DFT results

revTPSS predicts that RuPd3Si2Ge2 (Pm) (remark: doubtful: it includes the strain energy of another functional's geometry) has an E<sub>f</sub> of -0.54 eV atom⁻¹. DFT-LDA gives CuAgSnS2Se (P21) (remark: doubtful: it includes the strain energy of another functional's geometry) an E<sub>f</sub> of -0.29 eV atom⁻¹.